We ran r²SCAN+rVV10 on Tl2SnCl6 (Fm-3m) and found that its shear modulus G is 12 GPa and its modulus of elasticity is 30 GPa. When a (210)-oriented HfMoSi surface (Pnma) is calculated with DFT-r2SCAN, the WF is 4.42 eV. We ran r²SCAN+rVV10 on half-Heusler LiMgSb (F-43m) and found that its E_f is -0.69 eV/atom. We ran DFT-HSE06 on K2Sr3I8 (C2/m) and found that its computed direct band gap is 5.10 eV. When a (310)-oriented HfZn surface (Pm-3m) is calculated with DFT-r2SCAN, the surface energy γ is 2.14 J m-2. We ran DFT-r2SCAN on a (310)-oriented antiperovskite Y3TlC surface and found that its WF is 2.92 eV. When W4MoO12 (C2/m) is calculated with DFT-r2SCAN, the magnetic moment per atom is 0.03 μB per atom. When AgZn2AlTe4 (I-42m) is calculated with r²SCAN+rVV10, the computed direct band gap is 1.60 eV. We ran DFT-r2SCAN on a (11-22)-oriented W2Mn3Si surface (P6_3/mmc) and found that its surface energy γ is 2.59 J m-2. We ran DFT-r2SCAN on Ti2Fe3Si (P6_3/mmc) and found that its volume is 12.9 Å³ per atom. We ran DFT-HSE06 on TiO2-B and found that its computed band gap is 4.45 eV. When TiO2 (C2/m) is measured, the band gap is 3.0 eV (TiO2 (B), n-type). We ran r²SCAN+rVV10 on In2TeS2 (Cc) and found that its shear modulus G is 12 GPa and its modulus of elasticity is 32 GPa.